DFT results

Calculations on ZrNi3Ge2(10-10) surface (P63/mmc) (3.4 Å thick) with HSE06 (remark: doubtful: it includes the strain energy of another functional's geometry) yield a surface energy γ of 1.8 J/m2.
Calculations on an Au atom occupying an Ir lattice site in Y2IrSi (C2) (sublattice concentration 1/7) with PET-OMAD-S (machine-learned potential) yield a substitutional energy of 0.0 eV.
Calculations on a film with its surfaces parallel to the (0001) planes of Ir (iridium) (thickness of about 13 Å, with substitution of the outermost Ir by Pd) with WC yield a computed band-gap energy of 0.0 eV.
With optPBE-vdW, we obtain for corundum-type indium sulphide(11-20) surface (9.9 Å thick) an ionisation energy of 6.4 eV.
With PBEsol, we obtain for CdZn4O5(100) surface (I-4) (11.0 Å thick) an ionisation energy of 5.9 eV.
Calculations on the (001) surface of Ba3CaMg (Cmcm) (9.3 Å film) with HSE06 (remark: doubtful: it includes the strain energy of another functional's geometry) yield a surface energy γ of 0.3 J/m2.
With r²SCAN, we obtain for Sb substituting for Zn in CdHg2ZnTe4 (P-42m) (1 in 4) a lattice constant a of 6.502 Å, a c lattice constant of 6.566 Å, a mean dopant-site bond length (CN = 4) of 3.002 Å and a relative change in mean atomic volume of 3.457 %.
With HSE06, we obtain for Rb2VCl3F (Immm) (remark: not the ground state) a magnetization M of 0.4 μB/atom.
With r²SCAN, we obtain for neutral C in an interstitial position in HfTa2Nb3N6 (P-6m2) (simulation box of 48 atoms) a density of electronic states g(E) within roughly 0.4 eV on either side of the Fermi level of 0.218 states/eV per atom.
Calculations on the (11-20) surface of Fe2CoNi3 (P-3m1) (7.4 Å film) with HSEsol (remark: doubtful: the cells may be in different spin or electronic states, so their differences needn't come from the stated change) yield a density of electronic states g(E) within roughly 0.2 eV on either side of the Fermi level of 0.280 states/eV per atom, a spin polarization P close to the Fermi level of -3.14 % and a maximum local spin moment of 3.427 μB.
Calculations on Rh5PtNi2 (Cm) with PBEsol yield a density of electronic states g(E) within roughly 0.4 eV on either side of the Fermi level of 1.533 states/eV per atom, a spin polarization P close to the Fermi level of -7.86 % and a maximum local spin moment of 0.679 μB.
Calculations on a neutral Ti-on-V antisite (site 2 of 2) in TiV2MoN4 (P3m1) (32-atom cell) with TASK yield a density of electronic states g(E) within roughly 0.4 eV on either side of the Fermi level of 0.412 states/eV per atom.
Calculations on Hf4NiGe (I422) with HSE06 yield a computed band-gap energy of 0.0 eV.
Calculations on Mg2V3O8(100) surface (C2/m) (14.6 Å thick) with r²SCAN yield an avg. NN distance rNN of 1.875 Å, a slab thickness between the outermost nuclei of 13.10 Å and a shortest interatomic distance of 1.821 Å.
With vdW-DF2, we obtain for In2GeTe6(100) surface (C2/c) (12.4 Å thick) an ionisation energy of 5.1 eV.
With rVV10, we obtain for LaRhPdP2 (P4/nmm) a computed band-gap energy of 0.0 eV.
Calculations on Y3AuAl3Si2(10-10) surface (P-62m) (12.0 Å thick) with r2SCAN+SOC yield a surface energy γ of 1.1 J/m2.
Calculations on Ti3Ni2Au3 (P-62m) with PBEsol yield a density of electronic states g(E) within roughly 0.4 eV on either side of the Fermi level of 0.910 states/eV per atom.
Calculations on a neutral native Pd interstitial in Ti2PdN (P63/mmc) (supercell size: 32 atoms, reference: pure elements) with r2SCAN+SOC yield a formation energy of 4.5 eV.
Calculations on a neutral In-site vacancy in Ir7In (Fm-3m) (simulation box of 32 atoms) with PBEsol (remark: doubtful) yield a density of electronic states g(E) within roughly 0.4 eV on either side of the Fermi level of 0.861 states/eV per atom.
With r²SCAN, we obtain for HfZr2NbN4 (P4/mmm) a heat of formation of -1.7 eV/atom.
Calculations on a P atom occupying an O lattice site (next to 6 Sr) in BaSr3O4 (Pm-3m) (sublattice concentration 1/16) with r2SCAN+D4 yield a substitutional energy of 5.9 eV.
Calculations on Mg2Al3GaO8 (Cm) with PBEsol yield an average electron effective mass of 0.34 m_0.
Calculations on a neutral P-site vacancy (6-fold site) in Cs3RbAu2P2 (Pm) (supercell size: 32 atoms, reference: pure elements) with PBEsol yield a formation energy of 2.6 eV.